We ran MACE-MPA-0 (machine-learned potential) on SrCa5Ge2O2 (I4/mmm) and found that its θ$_{D}$ from elastic constants is 428.7 K.
We ran r2SCAN+D3(BJ) on AgCaClSe (No. 166) and found that its V/N is 24 Å3/atom.
When CuNiSi$_{2}$Zr (No. 119) is calculated with GGA-PBEsol (remark: without LO-TO splitting), the highest optical phonon frequency at Γ is 514 1/cm.
When GeRb$_{2}$SeTe (No. 11) is calculated with GGA-PBEsol, the K$_{0}$ is 14 GPa.
We ran r²SCAN on InAl3P3Sb (Pmm2) (-3% biaxial strain in the (001) plane) (remark: without LO-TO splitting) and found that its highest optical phonon frequency at Γ is 452 1/cm.
When Ca$_{2}$In$_{4}$O$_{7}$S (No. 160) is calculated with r²SCAN, the m$_{h}$* (harmonic average over directions) is 0.975 m0, the largest normal-mode wavenumber at the simulation cell's Brillouin-zone center is 571.7 1/cm and the energy relative to the composition-weighted average of CaIn$_{2}$O$_{4}$ and CaIn$_{2}$S$_{4}$ in their Fd$\bar{3}$m forms is 47.28 meV/atom.
We ran r²SCAN on PSSc (No. 129) (on the lattice of ScAsS) and found that its nearest-neighbor distance averaged over all atoms is 2.661 angstrom and its ⟨d⟩ from the P site to its 4 NNs is 2.593 angstrom.
We ran HSE on AsGeTa (No. 107) and found that its V/N is 16 Å3/atom.
We ran HSEsol on F$_{6}$PdSr (No. 225) and found that its calculated electronic band gap is 4.7 eV.
When C$_{5}$Si$_{2}$Ta$_{2}$Zr (No. 156) is calculated with GGA-PBEsol, the DOS near E$_{F}$ (about ±0.2 eV) is 0.371 states/eV per atom.
When AgCa$_{2}$Cd (No. 225) is calculated with SevenNet-0 (machine-learned potential) (remark: without LO-TO splitting), the highest optical phonon frequency at Γ is 157 1/cm.
When Cs4AuHCl2 (P2/m) (+1% uniaxial strain along [010]) is calculated with r²SCAN (remark: without LO-TO splitting), the highest optical phonon frequency at Γ is 415 1/cm.
We ran r²SCAN on MgZn3S4 (R3m) (remark: without LO-TO splitting) and found that its highest optical phonon frequency at Γ is 395 1/cm.
When MoVTe4 (P-6m2) (-4.5% uniaxial strain along [1-100], other dimensions held) is calculated with B3LYP, the max. atomic spin moment m$_{s}$ is 1.288 μB.
We ran optB88-vdW on BaBi$_{2}$O$_{6}$Zr (No. 148) and found that its V/N is 17 Å3/atom.
When Al$_{2}$PbS$_{4}$ (No. 97) is calculated with HISS, the C13 is 22.80 GPa, the C33 is 136.6 GPa, the C44 is 24.85 GPa, the Poisson's ratio (Voigt–Reuss–Hill average) is 0.267, the polycrystalline longitudinal elastic wave velocity v$_{l}$ is 4.393 km/s and the polycrystalline transverse sound velocity is 2.477 km/s.
When Cu$_{3}$S$_{2}$SbTe$_{2}$ (No. 35) (on the lattice of Cu3VS2Te2) is calculated with r²SCAN, the nearest-neighbor distance averaged over all atoms is 2.454 angstrom and the ⟨d⟩ from the Sb site to its 2 NNs is 2.480 angstrom.
We ran PET-OMAD-S (machine-learned potential) on Au$_{2}$Mo$_{3}$Ta (No. 38) (remark: without LO-TO splitting) and found that its highest optical phonon frequency at Γ is 230 1/cm.
We ran r2SCAN+rVV10 on ordered Mg$_{1.5}$Hg$_{0.5}$MnTe$_{3}$ (No. 156) (remark: not the ground state) and found that its enthalpy of formation is -0.7 eV/atom.
We ran GGA-PBEsol on Ag$_{5}$Ba$_{2}$BiSSe$_{5}$ (No. 8) and found that its polycrystalline longitudinal elastic wave velocity v$_{l}$ is 3.355 km/s, its polycrystalline transverse sound velocity is 1.637 km/s and its θ$_{D}$ from elastic constants is 188.2 K.
When F$_{4}$HLi$_{5}$ (No. 166) (+1% biaxial strain in the (0001) plane) is calculated with GGA-PBEsol, the strain energy E$_{s}$ is 0.780 meV/atom and the mean in-plane normal stress in the tension-positive convention is 1.523 GPa.
When ordered AlTe$_{0.25}$Se$_{0.5}$S$_{0.25}$ (No. 6) is calculated with HSE06+D3(BJ), the electron effective mass is 0.41 m0.
We ran MACE-MPA-0 (machine-learned potential) on Ir$_{4}$Sc$_{3}$Ti (No. 123) (remark: doubtful: it relaxed to a cell whose proportions differ from the given one's by over 8%) and found that its Voigt–Reuss–Hill shear modulus is 52.04 GPa, its isotropic Young's modulus in the Voigt–Reuss–Hill (VRH) scheme is 141.5 GPa, its C11 is 215.9 GPa, its C12 is 146.1 GPa, its C13 is 151.0 GPa and its C33 is 190.0 GPa.
We ran r2SCAN+D3(BJ) on Mo$_{3}$S$_{3}$Se$_{2}$Te (No. 8) (-0.75% biaxial strain in the (001) plane) and found that its calculated electronic band gap is 1.0 eV.